[MACE-MPA-0 (machine-learned potential)] Ge₇C in Amm2 (remark: without LO-TO splitting): ω_max(Γ) = 444 cm-1